Crystal; Space group; System; Theory; Result
KNaSe2; P-421m; -; r²SCAN+rVV10; ΔHf -0.93 eV/atom
CoAl3O6; R32; no spin; r2SCAN; ΔHf -2.79 eV/atom
GaSnO3; R-3; -; r2SCAN; calculated minimum direct band gap 1.46 eV
AcMgAgSb2; P3m1; -; r²SCAN+rVV10; ΔHf -0.78 eV/atom
Fe3Rh; Fm-3m; (211) surface plane; r2SCAN; surface energy σ 2.56 J/m²
BeB2O4; Cc; -; r²SCAN, Reuss's bound at 300 K; BR (300 K, r2SCAN) 240.1 GPa
Hf3O4; P2/m; -; r2SCAN; cell volume per atom 13.9 Å3/atom
NaLiLu2(NO3)8; P1; start: r²SCAN; G0W0 from r²SCAN; "G0W0-corrected r2SCAN minimum direct band gap 8.11 eV; lowest direct bandgap relative to the fundamental bandgap (one-shot GW from r2SCAN) 0.02 eV"